{"compound": "AlBeNa₃Si₂O₈(101) surface", "space_group": "P2₁2₁2, No. 18", "method": "r²SCAN", "surface energy γ [J m-2]": 1.23}
{"compound": "Ti₄ZrN", "space_group": "C2/c, No. 15", "method": "r²SCAN", "magnetization M [μB/atom]": 0.00}